First-principles data

* ordered LaIn0.5Ga2Al1.5 [No. 115]: DFT-r2SCAN resistivity times mean free path along worst axis 34.5 ×10⁻¹⁶ Ω m²